DFT results

With HSE06 on r2SCAN geometries, we obtain for an O atom (bonded to 2 In and 1 Ga; 2.70 Å from the defect) at interstitial H (charge +1; as a hydroxyl; nearest metals In at 2.6 Å, Ga at 2.7 Å, Zn at 2.7 Å, Zn at 2.8 Å and Ga at 3.0 Å) in amorphous InGaZnO4 (remark: such values missed their lab check; a learned potential made the glass) a quadrupole coupling C_Q of ¹⁷O of 5.14 MHz.